HSE gives the CaCu2As2 (100) surface (P4/nmm, No. 129) (6.2 Å thick film) a theoretical E_gap of 0.00 eV. PET-OMAD-S (machine-learned potential) predicts that the Ta2Mo3 (110) surface (P4/mmm, No. 123) (9.0 Å thick film) has a specific surface energy of 2.94 J/m2. HISS gives a Sb dopant on an As site (Sb_As) in La4Ge2As (I-42d, No. 122) (1 in every 4 substituted) a density of states within about 0.4 eV of the Fermi energy of 0.630 states/eV per atom. GGA-PBEsol predicts that the Co3Pt4Cu (110) surface (P4/mmm, No. 123) (5.7 Å thick film) has a work function Φ of 5.28 eV. MS1 gives Cu substituting for Ta in TaCr2 (Fd-3m) (1 in 8) (remark: doubtful: it includes the strain energy of another functional's geometry) a substitution energy of 1.17 eV. r²SCAN gives the Ca3Al2O6 (101) surface (I4/mmm, No. 139) (3.6 Å thick film) an ionization potential of 5.72 eV. HSE gives TiV5Mo2 (I4/mmm, No. 139) a mean atomic volume of 14.0 Å^3/atom. HSE gives a Zn dopant on an In site (Zn_In) in Sc2InN3 (Pmmm, No. 47) (1 in every 4 substituted) (remark: doubtful: it includes the strain energy of another functional's geometry) a substitution energy of 1.32 eV. SG4 predicts that a neutral Se-on-Te antisite (Se_Te) (site 1 of 3) in SnGe3SeTe3 (Pm, No. 6) (32-atom simulation cell, with respect to the elemental phases) (remark: doubtful: it includes the strain energy of another functional's geometry) has a formation energy of -0.07 eV. HISS gives the Ba5RhAu2 (100) surface (Pbam, No. 55) (9.0 Å thick film) (remark: doubtful: it includes the strain energy of another functional's geometry) a specific surface energy of 0.22 J/m2. HSE predicts that a neutral Te-on-Ge antisite (site 1 of 5) in SnGe7Te8 (Pm) (32-atom cell) has a theoretical occupied-unoccupied gap of 0.000 eV. HSE gives a neutral Ge monovacancy (V_Ge) (8-fold site) in CaZn4Ge3 (P4/mmm, No. 123) (32-atom simulation cell, with respect to the elemental phases) (remark: doubtful: it includes the strain energy of another functional's geometry) a formation energy of 0.29 eV. r2SCAN+SOC gives η-Ta2N3 (Pnma, No. 62) (remark: doubtful: it includes the strain energy of another functional's geometry) a formation energy from the elements of -1.23 eV per atom. SCAN+rVV10 gives the Mg3BN3 (110) surface (P4/mmm, No. 123) (8.7 Å thick film) an ionization potential of 4.00 eV. r²SCAN gives LiTlSSe (C2, No. 5) a lattice parameter a of 8.312 Å, a b lattice parameter of 11.80 Å and a lattice parameter c of 5.800 Å. r²SCAN predicts that a Fe dopant on a vanadium site (Fe_V) in Cs2VF6 (Fm-3m, No. 225) (1 in every 4 substituted) has a lattice parameter a of 9.021 Å, a ⟨d⟩ from the doped site to its 6 NNs of 1.945 Å and a ΔV/V (per-atom volumes) of 1.414 %. GGA-PBEsol predicts that a neutral Pd monovacancy (V_Pd) in LaPdAgSn2 (P4/nmm, No. 129) (30-atom simulation cell, with respect to the elemental phases) has a formation energy of 1.38 eV. SevenNet-0 (machine-learned potential) predicts that an O dopant on a N site (O_N) (site 4 of 5) in Hf8CN5 (P1, No. 1) (1 in every 10 substituted) has a substitution energy of -1.50 eV. r²SCAN gives Cd2ZrO4 (P4322, No. 95) a formation energy from the elements of -2.30 eV per atom. MACE-MPA-0 (machine-learned potential) gives a neutral O monovacancy (V_O) (site 4 of 4) in MgCdZn6O8 (P3m1, No. 156) (32-atom simulation cell, with respect to the elemental phases) a formation energy of 3.83 eV. HSE gives CsLu2Br7 (Cmmm, No. 65) a mean atomic volume of 35.4 Å^3/atom. WC predicts that Rh4Pt5Zn (P4/mmm, No. 123) has a density of states within about 0.2 eV of the Fermi energy of 1.486 states/eV per atom. MVS gives the KCaBrI2 (010) surface (P21/m, No. 11) (9.1 Å thick film) a theoretical E_gap of 5.01 eV. SG4 predicts that a W dopant on a Ta site (W_Ta) in Ta2Nb4Si5 (C2/c, No. 15) (1 in every 8 substituted) has a density of states within about 0.4 eV of the Fermi energy of 0.525 states/eV per atom. r²SCAN gives YAu3 (Pmmn, No. 59) a Debye characteristic temperature from elastic data of 175.3 K. HSE gives a neutral Ti self-interstitial (Ti_i) in Ti4CuSi4 (C2/m, No. 12) (27-atom simulation cell, with respect to the elemental phases) (remark: doubtful: it includes the strain energy of another functional's geometry) a formation energy of 3.02 eV. LDA predicts that FeIr3 (Pm-3m) (remark: doubtful) has a largest local magnetic moment (spin contribution) of 0.244 μB. HSE gives NiCuAl3 (R3m, No. 160) (remark: doubtful: it includes the strain energy of another functional's geometry) a formation energy from the elements of -0.24 eV per atom. r²SCAN predicts that MgLa3Al2 (P-3m1, No. 164) has a formation energy from the elements of -0.31 eV per atom. HISS+SOC predicts that the Mg2ZrO4 (010) surface (C2/m, No. 12) (5.0 Å thick film) has a theoretical Eg^dir of 2.841 eV. r2SCAN+rVV10 gives a Sb dopant on a vanadium site (Sb_V) in MoVTe4 (P-3m1, No. 164) (1 in every 6 substituted) (remark: doubtful) a lattice parameter c of 28.14 Å. GGA-PBEsol predicts that the (100) surface of VZnGa2 (I-4m2) (5.4 Å film) has an average nearest-neighbor distance of 2.590 Å, an extent of the slab's atomic coordinates along the surface normal of 3.941 Å and a minimum atomic pair distance r_min of 2.530 Å.